Computed values

crystal	symmetry	case	functional	remark	result
Pt3NiCu8	Pmmm	-	r²SCAN+rVV10	-	electronic DOS in a window of about ±0.4 eV centered on the Fermi energy 0.548 states/eV per atom
Ta4AlTe4Se4	#216	-	LAK	doubtful: the average over energy may be far from the value at the Fermi level itself, and can even change the other way	electronic DOS in a window of about ±0.4 eV centered on the Fermi energy 0.583 states/eV per atom
Ti7NbC4	#160	-1.2% biaxial strain in the (10-10) plane	DFT-PBE	-	electronic DOS in a window of about ±0.4 eV centered on the Fermi energy 0.570 states/eV per atom; strain energy per atom 3.321 meV per atom; average in-plane stress (σxx + σyy)/2 (tensile > 0) -3.151 GPa
W5Mo2C7	#8	-	vdW-DF-cx	-	electronic DOS in a window of about ±0.4 eV centered on the Fermi energy 0.176 states/eV per atom
V2AgO4	#141	spins ferromagnetic	RPBE	-	electronic DOS in a window of about ±0.4 eV centered on the Fermi energy 0.741 states/eV per atom; spin polarization ratio near the Fermi energy 98.85 %; maximum atom-resolved spin moment 1.500 μB
Sc3NiSi3	C2/m	-4.5% biaxial strain in the (001) plane, other dimensions held	BLYP	-	electronic DOS in a window of about ±0.4 eV centered on the Fermi energy 0.593 states/eV per atom; strain energy per atom 60.50 meV per atom; average in-plane stress (σxx + σyy)/2 (tensile > 0) -13.59 GPa
WMoN2	#156	+3% biaxial strain in the (0001) plane	DFT-PBEsol	-	electronic DOS in a window of about ±0.4 eV centered on the Fermi energy 0.395 states/eV per atom; strain energy per atom 38.62 meV per atom; average in-plane stress (σxx + σyy)/2 (tensile > 0) 19.85 GPa
Pt2Re2S7Se	#156	-	PBE+D3(BJ)	-	electronic DOS in a window of about ±0.4 eV centered on the Fermi energy 0.746 states/eV per atom; spin polarization ratio near the Fermi energy 0.76 %; maximum atom-resolved spin moment 0.110 μB
Mg2Mn3AlSe8	R-3m	+1% biaxial strain in the (11-20) plane	DFT-PBEsol	-	electronic DOS in a window of about ±0.4 eV centered on the Fermi energy 0.393 states/eV per atom; spin polarization ratio near the Fermi energy 54.04 %; maximum atom-resolved spin moment 3.721 μB; strain energy per atom 1.258 meV per atom; average in-plane stress (σxx + σyy)/2 (tensile > 0) 0.975 GPa
ZnSeO4 (zinc selenate)	#13	on the lattice of ZnWO4	DFT-PBE	doubtful	electronic DOS in a window of about ±0.4 eV centered on the Fermi energy 0.051 states/eV per atom
TaVSn2S6TeSe	#156	+1.6% biaxial strain in the (0001) plane	vdW-DF-cx	-	electronic DOS in a window of about ±0.4 eV centered on the Fermi energy 0.417 states/eV per atom; spin polarization ratio near the Fermi energy 39.54 %; maximum atom-resolved spin moment 1.379 μB
HfVN2	#123	spins ferromagnetic	DFT-PBE	-	electronic DOS in a window of about ±0.4 eV centered on the Fermi energy 0.658 states/eV per atom; spin polarization ratio near the Fermi energy 38.42 %
NaNb4O5F	#123	-1% biaxial strain in the (001) plane	SCAN	-	electronic DOS in a window of about ±0.4 eV centered on the Fermi energy 0.197 states/eV per atom
Pt3In2	#194	-0.75% uniaxial strain along [0001]	rev-vdW-DF2	doubtful	electronic DOS in a window of about ±0.4 eV centered on the Fermi energy 0.203 states/eV per atom
Lu2Bi2AsCl	#156	-	optB88-vdW	-	electronic DOS in a window of about ±0.4 eV centered on the Fermi energy 0.638 states/eV per atom
Co9PtNi2	#123	-	DFT-PBEsol	-	electronic DOS in a window of about ±0.4 eV centered on the Fermi energy 1.108 states/eV per atom; spin polarization ratio near the Fermi energy -63.11 %; maximum atom-resolved spin moment 1.678 μB
antiperovskite Co3InN	-	no spin	DFT-PBEsol	-	electronic DOS in a window of about ±0.4 eV centered on the Fermi energy 1.180 states/eV per atom; E − E(FM start) 42.32 meV per Co atom
BaScIr6Si4	#191	at 12 GPa	DFT-r2SCAN	doubtful	electronic DOS in a window of about ±0.4 eV centered on the Fermi energy 0.303 states/eV per atom
W3Mo5N8	P-3m1	-1% biaxial strain in the (0001) plane	DFT-PBEsol	-	electronic DOS in a window of about ±0.4 eV centered on the Fermi energy 0.372 states/eV per atom; strain energy per atom 5.432 meV per atom; average in-plane stress (σxx + σyy)/2 (tensile > 0) -8.222 GPa
Si3C2Ge	#8	at 3 GPa	DFT-PBEsol	-	electronic DOS in a window of about ±0.4 eV centered on the Fermi energy 0.181 states/eV per atom
Pt4SSe3Te4	#156	-1% uniaxial strain along [0001]	DFT (LDA)	-	electronic DOS in a window of about ±0.4 eV centered on the Fermi energy 0.346 states/eV per atom
Ti8C5	R-3m	-	SCAN	doubtful: the average over energy may be far from the value at the Fermi level itself, and can even change the other way	electronic DOS in a window of about ±0.4 eV centered on the Fermi energy 0.458 states/eV per atom
Sn4C9Si3	#156	-	DFT (LDA)	-	electronic DOS in a window of about ±0.4 eV centered on the Fermi energy 0.158 states/eV per atom
TaMo5N6	#12	-1.2% uniaxial strain along [010]	DFT-PBEsol	-	electronic DOS in a window of about ±0.4 eV centered on the Fermi energy 0.429 states/eV per atom; strain energy per atom 2.217 meV per atom; uniaxial stress (+ tensile, − compressive) -5.930 GPa
TaW3Mo2N6	#156	+1.6% biaxial strain in the (0001) plane, other dimensions held	DFT-PBEsol	-	electronic DOS in a window of about ±0.4 eV centered on the Fermi energy 0.513 states/eV per atom; strain energy per atom 13.08 meV per atom; average in-plane stress (σxx + σyy)/2 (tensile > 0) 12.68 GPa
Ti4Y2O9	#146	-	DFT-r2SCAN	-	electronic DOS in a window of about ±0.4 eV centered on the Fermi energy 0.460 states/eV per atom
Cd5Zn2O7	#12	-	WC	-	electronic DOS in a window of about ±0.4 eV centered on the Fermi energy 0.264 states/eV per atom
WTiO4	#31	-	DFT-r2SCAN	doubtful: the average over energy may be far from the value at the Fermi level itself, and can even change the other way	electronic DOS in a window of about ±0.4 eV centered on the Fermi energy 0.405 states/eV per atom
WSiC2	#6	+1.5% uniaxial strain along [010], other dimensions held	DFT-r2SCAN	-	electronic DOS in a window of about ±0.4 eV centered on the Fermi energy 0.320 states/eV per atom; strain energy per atom 3.112 meV per atom; uniaxial stress (+ tensile, − compressive) 5.925 GPa
Mo3ReS5Se3	#6	+1.5% biaxial strain in the (001) plane, other dimensions held	DFT-PBE	-	electronic DOS in a window of about ±0.4 eV centered on the Fermi energy 0.287 states/eV per atom
BaLaAg10	#47	-	DFT-r2SCAN	-	electronic DOS in a window of about ±0.4 eV centered on the Fermi energy 0.433 states/eV per atom
Ir3O4	#227	-	DFT (LDA)	-	electronic DOS in a window of about ±0.4 eV centered on the Fermi energy 0.783 states/eV per atom; maximum atom-resolved spin moment 0.001 μB